triclinic YInSiGeO<sub>7</sub> in P1
functional: PBEsol
remark: doubtful: it includes the strain energy of another functional's geometry
ΔE<sub>mix</sub> vs. C2 YInSi<sub>2</sub>O<sub>7</sub> and C2 YInGe<sub>2</sub>O<sub>7</sub>: 6.436 meV/atom